Within r2SCAN+U, cobalt trifluoride (space group Pnma, no. 62) is found to have a largest atomic magnetic moment of 3.10 μB, a net magnetization of 0.00 T and a lowest energy among non-FM spin configurations, referenced to FM of -138 meV per magnetic atom. In the lab, CoF3 (R-3c) shows an ordered moment of 4.4 μB (for Co, 4.2 K).
Co6NiPd (space group P63/mmc) was studied in r²SCAN, where its largest atomic magnetic moment equals 2.03 μB, its net magnetization equals 1.56 T, its magnitude of the spin polarization at the Fermi level equals 55 % and its lowest energy among non-FM spin configurations, referenced to FM equals 143 meV per magnetic atom.